When La₅Ge₃N₉ (Aea2, no. 41) is calculated with r2SCAN, the nearest-neighbour Ge–N distance is 1.82 Å and the nearest-neighbour La–N distance is 2.36 Å. When Na5PuO6 (C2/m) is calculated with r2SCAN, the elastic stiffness constant C46 is -2.7 GPa. When Hf₄GeC₂ (Cmcm, no. 63) is calculated with r2SCAN, the imaginary part of the interband dielectric function at 0.5 eV is 44, the imaginary part of the interband dielectric function at 0.75 eV is 23, the imaginary part of the interband dielectric function at 1 eV is 21, the imaginary part of the interband dielectric function at 1.25 eV is 23, the imaginary part of the interband dielectric function at 1.5 eV is 18 and the imaginary part of the interband dielectric function at 2 eV is 12. We ran r2SCAN on Ti3FeRu4 (P4/mmm) and found that its average interband ε₂ between 800 and 2500 nm is 19. When Cs2RbScF6 (Fm-3m) is calculated with HSE06, the calculated energy gap is 8.82 eV. When RhMgTe (F4̄3m, no. 216) is calculated with r2SCAN, the reflectance at a wavelength of 450 nm is 26 %, the reflectance at a wavelength of 550 nm is 24 %, the reflectance at a wavelength of 633 nm is 26 % and the reflectance at a wavelength of 650 nm is 25 %. We ran HSE06 on Zr₅YO₁₂ (P1, no. 1) and found that its magnitude of the largest O magnetic moment within atomic spheres is 0.48 μ_B. We ran r2SCAN+rVV10 on NbS₄ (C2/c, no. 15) and found that its bulk elastic modulus is 23 GPa. We ran r2SCAN+rVV10 on Sn₂Au₃Sb₂ (C2/m, no. 12) and found that its bandwidth of hyperbolic dispersion is 0.00 eV and its average interband ε₂ between 800 and 2500 nm is 54. We ran r2SCAN+rVV10 on EuLiSb (Pnma, no. 62) and found that its Eu 5d electron count per atom (filled states) is 1.5, its Eu 4f electron count per atom (filled states) is 6.9, its europium 4f band centre (filled states only, Fermi level at zero) is -0.31 eV, its Sb 5s electron count per atom (filled states) is 1.5, its antimony 5s band centre (filled states only, Fermi level at zero) is -9.33 eV and its Sb 5p electron count per atom (filled states) is 4.1. When Mg4NF5 (C2/m) is calculated with HSE06, the calculated smallest direct band-gap energy Eg,dir is 3.59 eV and the calculated band gap including spin-orbit coupling is 3.59 eV. We ran r2SCAN on IrScBa₂O₆ (Fm3̄m, no. 225) and found that its imaginary part of the interband dielectric function at 0.5 eV is 2.2, its imaginary part of the interband dielectric function at 0.75 eV is 0.40, its imaginary part of the interband dielectric function at 1 eV is 0.08, its imaginary part of the interband dielectric function at 1.25 eV is 0.01, its imaginary part of the interband dielectric function at 1.5 eV is 0.01 and its imaginary part of the interband dielectric function at 2 eV is 1.2. We ran r2SCAN on Ga₃RhNb₂ (P6₃/mmc, no. 194) and found that its reflectance at a wavelength of 450 nm is 52 %, its reflectance at a wavelength of 550 nm is 50 %, its reflectance at a wavelength of 633 nm is 51 % and its reflectance at a wavelength of 650 nm is 52 %. When Ag₂CaSe₂ (P3̄m1, no. 164) is calculated with r2SCAN shifted to the HSE06 gap, the ordinary refractive index at 589 nm is 2.78 and the real part of the refractive index for E ∥ c at 589 nm is 2.95. When Ca2SnGe (P21/m) is calculated with r2SCAN, the imaginary part of the interband dielectric function at 3 eV is 16 and the imaginary part of the interband dielectric function at 5 eV is 5.9. We ran r2SCAN+U on Co₂LiP₃O₁₀ (P2₁/m, no. 11) and found that its elastic stiffness constant C46 is 3.2 GPa. When Cs2SnIBr5 (I4mm) is calculated with r2SCAN+rVV10, the Cs 5p electron count per atom (filled states) is 6.0, the occupied Cs 5p band centre relative to the VBM is -6.86 eV, the Sn 5s electron count per atom (filled states) is 1.2, the occupied Sn 5s band centre relative to the VBM is -7.49 eV, the Sn 5p electron count per atom (filled states) is 1.9 and the I 5p electron count per atom (filled states) is 5.3. We ran r2SCAN on ZnRuNiMn (P4mm, no. 99) and found that its bulk elastic modulus is 176 GPa. We ran r2SCAN+U on CuRaP₂O₇ (P1̄, no. 2) and found that its magnitude of ms(Cu) with SOC is 0.75 μ_B. We ran r2SCAN on AuAgSrBa (Amm2, no. 38) and found that its elastic stiffness constant C44 is 15.6 GPa, its elastic stiffness constant C55 is 17.9 GPa and its elastic stiffness constant C66 is 15.7 GPa. We ran r2SCAN on Zn₃Zr₃C (Fd3̄m, no. 227) and found that its bare conduction-electron plasma energy Ep is 1.73 eV, its fraction of incident sunlight absorbed by an opaque specimen is 45 %, its VLT (10 nm film) is 27 % and its average interband ε₂ between 800 and 2500 nm is 39. When MnLaSe₃ (Pnma, no. 62) is calculated with r2SCAN (remark: metallic, and in good metals electrons carry most of the heat), the Pugh's ductility index (B/G) is 2.40, the longitudinal acoustic velocity is 4.21 km s⁻¹, the speed of sound (transverse waves) is 2.18 km s⁻¹, the average sound speed v_avg is 2.44 km s⁻¹, the Debye temp. is 255 K and the minimal lattice thermal conductivity (k_min) is 0.59 W/m-K. When Ir₃S₈ (R3̄, no. 148) is calculated with r2SCAN, the largest spin magnetic moment in an atom-centered sphere is 0.22 μ_B. When MnAu4Ga (P-1) is calculated with r2SCAN, the ΔHf is -0.18 eV/atom.